Calculated properties

Bi2NiRhSr in No. 129 by AM05 (remark: doubtful: it includes the strain energy of another functional's geometry) -> ΔEf -0.29 eV/atom
Fe2GaGe in No. 225 by RPA@PBEsol (remark: doubtful: it includes the strain energy of another functional's geometry) -> ΔEf -0.01 eV/atom
wurtzite-derived zinc antimony nitride by HSE06 -> unit-cell parameter a 10.03 Å, b 5.772 Å, lattice parameter c 5.395 Å, crystal density 6.267 g/cm³, mean nearest-neighbor separation 1.992 Å, mean Zn–neighbor distance (4 nearest neighbors) 2.060 Å
PtSe2 in Pa-3 by PET-OMAD-S (machine-learned potential) -> ΔEf -0.24 eV/atom
MnCo2Ga4 in P4/mmm by PET-OMat-S (machine-learned potential) -> elastic stiffness c44 81.08 GPa, Poisson's ratio (Hill) 0.292, speed of sound (longitudinal, polycrystalline) 4.743 km/s, polycrystalline transverse sound velocity 2.570 km/s, θD from elastic constants 357.4 K
Cr2Rh in Fd-3m by HSE06 -> ΔEf 0.62 eV/atom
Au2InSn in No. 187, superlattice period 1 + 1 by HSE06 -> D(E) averaged from about 0.4 eV below to about 0.4 eV above EF 0.279 states/eV per atom
AcClHI in No. 160 by rVV10 -> atomic volume 28.6 Å³ per atom
Ga2NiPt2Ti in No. 38 by PET-OMat-S (machine-learned potential) -> atomic volume 14.6 Å³ per atom
NiPtTi4 in No. 123, superlattice period 1 + 1 by WC -> computed band gap Eg 0.00 eV
CoIr3NiPt in No. 6, superlattice period 1 + 1 by PET-OMat-S (machine-learned potential) -> Hill-averaged shear modulus GH 100.8 GPa, aggregate Young's modulus Y (VRH) 268.1 GPa, Poisson's ratio (Hill) 0.330, speed of sound (longitudinal, polycrystalline) 4.713 km/s, polycrystalline transverse sound velocity 2.373 km/s, θD from elastic constants 330.7 K
CoNb2 in No. 140 by optPBE-vdW -> D(E) averaged from about 0.4 eV below to about 0.4 eV above EF 1.024 states/eV per atom
ordered Mg0.5Zn0.5S in No. 156, superlattice period 3 + 3 by r2SCAN -> θD from elastic constants 354.9 K
InNi2Pr in No. 51 by PBEsol -> net magnetization 0.50 μB per atom
Co4Pd in No. 71 by MACE-MPA-0 (machine-learned potential) -> atomic volume 12.0 Å³ per atom
CoMoTiW in No. 44 by PBEsol -> net magnetization 0.24 μB per atom